{"formula": "GaAl3P2As2", "sg": "P3m1", "case": "(11-20) surface, 7.9 Å film", "xc": "HSE06", "calculated minimum direct band gap [eV]": 2.406}
{"formula": "trigonal CaZnO2", "sg": "P3_121", "xc": "HSE06", "calculated minimum direct band gap [eV]": 4.019}
{"formula": "trigonal CsSrSbBr6", "sg": "P312", "case": "(11-20) slab, film 11.4 angstroms in thickness", "xc": "HSE06", "remark": "doubtful: the cells may differ in a second way, such as a distortion that only some of them made, so their differences needn't come from the stated change", "calculated minimum direct band gap [eV]": 3.604}
{"formula": "monoclinic CdSbO2Cl", "sg": "P2_1/m", "case": "(010) slab, film 8.0 angstroms in thickness", "xc": "LDA", "calculated minimum direct band gap [eV]": 2.308}
{"formula": "Pb5S2Se3", "sg": "Immm", "xc": "r2SCAN", "calculated minimum direct band gap [eV]": 0.663}
{"formula": "tetragonal cesium strontium chloride", "sg": "P4/mbm", "case": "(100) slab, film 3.9 angstroms in thickness", "xc": "HSE12s", "calculated minimum direct band gap [eV]": 5.481}
{"formula": "hexagonal cesium auride oxide", "sg": "P6_3/mmc", "case": "(10-10) slab, film 20.1 angstroms in thickness", "xc": "r2SCAN", "calculated minimum direct band gap [eV]": 1.674}
{"formula": "InRhF6", "sg": "C2/m", "case": "sheet, 1 layer", "xc": "HSE06+D3", "calculated minimum direct band gap [eV]": 4.032, "orientationally averaged effective hole mass (harmonic average) [mₑ]": 4.837}
{"formula": "tetragonal Na4SnSe4", "sg": "P-42_1c", "case": "(001) slab, film 10.9 angstroms in thickness", "xc": "LDA", "calculated minimum direct band gap [eV]": 1.583}
{"formula": "monoclinic Sc4GeO8", "sg": "C2/m", "case": "(100) slab, film 10.1 angstroms in thickness", "xc": "HSE06", "calculated minimum direct band gap [eV]": 5.771}
{"formula": "monoclinic cobalt phosphosulfide", "sg": "P2_1/c", "case": "(010) slab, film 5.3 angstroms in thickness", "xc": "HSE06", "calculated minimum direct band gap [eV]": 1.256}
{"formula": "tetragonal Cs2PbCl2Br2", "sg": "I4/mmm", "case": "(100) slab, film 8.4 angstroms in thickness", "xc": "HISS+SOC", "calculated minimum direct band gap [eV]": 3.188}
{"formula": "In2PAs", "sg": "Pmc21", "case": "(010) surface, 14.6 Å film", "xc": "r2SCAN", "calculated minimum direct band gap [eV]": 0.919}
{"formula": "Cs2Zn2STe2", "sg": "C2/m", "case": "(110) surface, 4.1 Å film", "xc": "HSE06", "calculated minimum direct band gap [eV]": 3.380}
{"formula": "hexagonal Zr2N2Se", "sg": "P6_3/mmc", "case": "(10-11) slab, film 12.2 angstroms in thickness", "xc": "HSE06", "calculated minimum direct band gap [eV]": 1.893}
{"formula": "orthorhombic Rb3Li2I5", "sg": "Immm", "xc": "HISS", "calculated minimum direct band gap [eV]": 4.818, "orientationally averaged effective hole mass (harmonic average) [mₑ]": 0.954}